gas-phase reaction e + ZnClBr → ZnBr + Cl⁺ + 2e by PBE0-D3(BJ)//ωB97X-D3(BJ) (remark: not checked against measurements) => reaction threshold energy from thermochemistry at 0 K 17.26 eV
dissociative electron attachment to gas-phase PHBr yielding PH⁻ + Br by B2GP-PLYP-D3(BJ)//ωB97X-D3(BJ) (remark: not checked against measurements) => reaction threshold energy from thermochemistry at 0 K 1.77 eV
gas-phase dissociative ionization e⁻ + SeH(NEtMe) → SeH + NEtMe⁺ (rearranged) + 2 e⁻ by PBE0-D3(BJ)//ωB97X-D3(BJ) (remark: not checked against measurements) => reaction threshold energy from thermochemistry at 0 K 7.21 eV
electron-attachment-induced dissociation of gaseous GeS into Ge⁻ and a neutral sulfur atom by PBE0-D3(BJ)//ωB97X-D3(BJ) (remark: not checked against measurements) => reaction threshold energy from thermochemistry at 0 K 4.25 eV
gas-phase ion-pair formation e⁻ + AlMe2(OtBu) → AlMe(OtBu)⁺ + CH3⁻ + e⁻ by ωB97M-V//ωB97X-D3(BJ) (remark: not checked against measurements) => reaction threshold energy from thermochemistry at 0 K 9.64 eV
gas-phase ion-pair formation e⁻ + GaMe2(StBu) → GaMe(StBu)⁺ + CH3⁻ + e⁻ by ωB97M-V//ωB97X-D3(BJ) (remark: not checked against measurements) => reaction threshold energy from thermochemistry at 0 K 9.16 eV
Br⁻ + CdBr⁺ ion-pair channel of gas-phase CdBr₂ under electron impact by ωB97M-V//ωB97X-D3(BJ) (remark: not checked against measurements) => reaction threshold energy from thermochemistry at 0 K 8.54 eV
dissociative electron attachment to gas-phase SiH₃SiH producing SiH⁻ and SiH₃ by PBE0-D3(BJ)//ωB97X-D3(BJ) (remark: not checked against measurements) => reaction threshold energy from thermochemistry at 0 K 1.24 eV
the gas-phase dissociative electron attachment e⁻ + TaCl2(NMe2) → TaCl2⁻ + NMe2 by PBE0-D3(BJ)//ωB97X-D3(BJ) (remark: not checked against measurements; a ground state's spin is unsure) => reaction threshold energy from thermochemistry at 0 K 2.54 eV
gas-phase ion-pair formation e⁻ + SnH(OMe)2 → Sn(OMe)2⁺ (rearranged) + H⁻ + e⁻ by B2GP-PLYP-D3(BJ)//ωB97X-D3(BJ) (remark: not checked against measurements) => reaction threshold energy from thermochemistry at 0 K 8.60 eV
the gas-phase dissociative electron attachment e⁻ + OiPr → Me2CO + H⁻, parent molecule: isopropoxyl radical by CCSD(T)//ωB97X-D3(BJ) (remark: not checked against measurements) => reaction threshold energy from thermochemistry at 0 K -0.30 eV
gas-phase dissociative electron attachment e⁻ + GeH3Ph → GeH2Ph⁻ + H by r2SCAN-D4//ωB97X-D3(BJ) (remark: not checked against measurements) => reaction threshold energy from thermochemistry at 0 K 1.67 eV
dissociative electron attachment to gas-phase SiHI yielding SiI⁻ + H by B2GP-PLYP-D3(BJ)//ωB97X-D3(BJ) (remark: not checked against measurements) => reaction threshold energy from thermochemistry at 0 K 1.51 eV
the gas-phase ion-pair formation e⁻ + BBr2(SH) → BBr(SH)⁺ + Br⁻ + e⁻ by ωB97M-V//ωB97X-D3(BJ) (remark: not checked against measurements) => reaction threshold energy from thermochemistry at 0 K 7.99 eV
electron-induced ion-pair dissociation of gaseous Ru(CO)₃(NH₃) into CO⁺ and Ru(CO)₂(NH₃)⁻ by PBE0-D3(BJ)//ωB97X-D3(BJ) (remark: not checked against measurements) => reaction threshold energy from thermochemistry at 0 K 15.16 eV
gas-phase dissociative electron attachment e⁻ + HfCp2(OMe) → HfCp(OMe) + Cp⁻ by B2GP-PLYP-D3(BJ)//ωB97X-D3(BJ) (remark: not checked against measurements) => reaction threshold energy from thermochemistry at 0 K 2.70 eV
gas-phase reaction e + BF₂Cl → BF₂ + Cl⁺ + 2e by ωB97M-V//ωB97X-D3(BJ) (remark: not checked against measurements) => reaction threshold energy from thermochemistry at 0 K 18.30 eV
Cl⁻ + AsF₂⁺ ion-pair channel of gas-phase AsF₂Cl under electron impact by ωB97M-V//ωB97X-D3(BJ) (remark: not checked against measurements) => reaction threshold energy from thermochemistry at 0 K 8.91 eV
gas-phase reaction e + AlF₂I → AlFI + F⁺ + 2e by CCSD(T)//ωB97X-D3(BJ) (remark: not checked against measurements) => reaction threshold energy from thermochemistry at 0 K 23.94 eV
gas-phase dissociative electron attachment e⁻ + GaMeI → GaMe + I⁻ by PBE0-D3(BJ)//ωB97X-D3(BJ) (remark: not checked against measurements) => reaction threshold energy from thermochemistry at 0 K -1.10 eV
dissociative electron capture by gaseous OCH₃ to give CH₃ + O⁻, parent molecule: methoxy radical by r2SCAN-D4//ωB97X-D3(BJ) (remark: not checked against measurements) => reaction threshold energy from thermochemistry at 0 K 2.40 eV
dissociative electron capture by gaseous IrO₂ to give IrO + O⁻ by r2SCAN-D4//ωB97X-D3(BJ) (remark: not checked against measurements; includes a large, rough spin-orbit shift; a ground state's spin is unsure) => reaction threshold energy from thermochemistry at 0 K 4.29 eV
gas-phase ion-pair formation e⁻ + Mg(NH2)(OtBu) → Mg(NH2)⁻ + OtBu⁺ (rearranged) + e⁻ by ωB97M-V//ωB97X-D3(BJ) (remark: not checked against measurements) => reaction threshold energy from thermochemistry at 0 K 8.98 eV
the gas-phase dissociative ionization e⁻ + SiF2BrI → SiF2I + Br⁺ + 2 e⁻ by ωB97M-V//ωB97X-D3(BJ) (remark: not checked against measurements) => reaction threshold energy from thermochemistry at 0 K 15.71 eV